optB88-vdW run on HfTi2N3 [P-3m1] (remark: doubtful: it includes the strain energy of another functional's geometry) finished: formation energy = -2.1 eV per atom